DFT results

Crystal & Space group & Case & Functional & Result \\
\hline
ZnMgS$_2$ & I$\bar{4}$2d, No. 122 & - & r²SCAN & incompressibility 68 GPa \\
PaIr3B2 & P6/mmm & - & r²SCAN & net magnetization 0.0 Bohr magnetons per atom \\
YRhGa & Pnma & - & PBE & volume per atom 19 A^3/atom \\
YPd2Si2 & I4/mmm & - & r²SCAN & volume per atom 17 A^3/atom \\
RhKS$_2$ & R$\bar{3}$m, No. 166 & - & the study of doping limits (r2SCAN+rVV10, against HSE06's band edges) & p-type doping limit relative to the valence band maximum -0.76 eV; n-type Fermi-level limit below E$_C$ 0.54 eV \\
UGeTe & P2$_1$/m, No. 11 & - & r²SCAN & net magnetization 0.0 Bohr magnetons per atom \\
PbLiF$_3$ & R3m, No. 160 & (21$\bar{3}$1) facet & r²SCAN & surface energy per unit area 0.5 J m⁻² \\
Li2Ca2O3 & R-3m & - & r²SCAN & crystal density 2.96 g/cm3; signed distance to the hull of all other phases (positive above) 20 meV per atom; atomization energy per atom 4.93 eV atom⁻¹ \\
GaCuMg & Imma, No. 74 & (211) facet & RPBE & E$_{ad}$ of H using RPBE 0.00 eV; energy of adsorption of CH$_3$ (GGA-RPBE) 0.97 eV; ΔE_H* − ΔE_CH$_3$* from RPBE -0.97 eV \\
Os$_2$Ru$_2$B$_3$ & R3m, No. 160 & - & r²SCAN & net magnetization 0.0 Bohr magnetons per atom \\
Ir/AlP(2 ML)/Si(110) & - & - & PBE & electron Schottky barrier 0.881 eV; work per unit area to separate the interface into two free surfaces 1.88 J m⁻²; slope parameter S 0.065 \\
InGaTe5 & I-4 & - & HSE06 & theoretical minimum vertical gap between the valence and conduction bands 1.54 eV \\